First-principles data

LaRuSn3 (I4mm) by r2SCAN → plasma frequency 3.53 eV, rms Fermi velocity 5.55 ×10⁵ m/s, resistivity times mean free path 22.6 ×10⁻¹⁶ Ω m², lowest plasma frequency 3.03 eV, highest plasma frequency 4.37 eV, resistivity times mean free path along best axis 15.4 ×10⁻¹⁶ Ω m²
Tl2Zr(PO4)2 (P-3) by r2SCAN → nearest neighbours (P–O) 1.52 Å, nearest neighbours (Zr–O) 2.08 Å, nearest neighbours (Tl–O) 2.75 Å
RuRhGaSn (F-43m) by r2SCAN → volume 15.1 Å³ per atom
Cs2CuF6 (I4/mmm) by r2SCAN → nearest neighbours (Cu–F) 1.76 Å, nearest neighbours (Cs–F) 3.16 Å
K2AgAsO4 (I-4) by r²SCAN with spin–orbit coupling → valence spin splitting 13 meV, valence spin splitting coefficient α 0.06 eV Å, conduction spin splitting 0.00 meV
SrPtSeO6 (P312) by r²SCAN shifted to the HSE06 gap → onset of direct absorption at 1 per μm 4.11 eV, calculated onset above band gap 0.07 eV, onset of direct absorption at 10 per μm 4.41 eV, direct absorption at 589 nm 0.00 per μm, efficiency of an ideal solar cell 0.5 μm thick by direct absorption 0.0 %
FrMgVF6 (Imma) by r²SCAN+U shifted to the HSE06 gap → refractive index at long wavelengths 1.50, electronic permittivity 2.26, refractive index at 589 nm 1.51, birefringence at long wavelengths 0.021, birefringence at 589 nm 0.022, Abbe number 79
(NH4)2HPO3·H2O (P21/c) by r²SCAN+rVV10 → energy above hull 16 meV/atom, cohesive energy 3.75 eV/atom, density 1.43 g/cm³
Ti2MnCo3 (P63/mmc) by r2SCAN → volume 12.8 Å³ per atom
LaY3 (P63/mmc) by r2SCAN → site moments (La) 0.40 μB, site moments (Y) 0.41 μB
NaPdF3 (P21/m) by HSE06 → calculated least direct gap 3.16 eV, calculated band gap with spin-orbit coupling 2.81 eV
MgIrZnSi (P63mc) by r2SCAN → states at the Fermi level 0.17 per eV per atom
CuAu8Sn2 (Immm) by r2SCAN → states at the Fermi level per eV per atom of its element (Cu 3d) 0.10, states at the Fermi level per eV per atom of its element (Au 5d) 0.088, states at the Fermi level per eV per atom of its element (Sn 5s) 0.12, states at the Fermi level per eV per atom of its element (Sn 5p) 0.46
YCoRu (Imma) by r2SCAN → states at the Fermi level per eV per atom of its element (Y 4d) 0.37, states at the Fermi level per eV per atom of its element (Co 3d) 0.50, states at the Fermi level per eV per atom of its element (Ru 4d) 0.60
BaPd4Ge4 (I4/m) by r2SCAN → interband ε2 (3 eV) 9.7, interband ε2 (5 eV) 6.6
TbAu3Al7 (R-3c) by r2SCAN → unscreened plasma energy of free electrons 3.63 eV, least unscreened plasma energy over polarisations 2.38 eV, lowest plasmon 15.59 eV, sunlight absorbed by an opaque piece 43 %, daylight through a 10 nm film 14 %, width of hyperbolic range 0.00 eV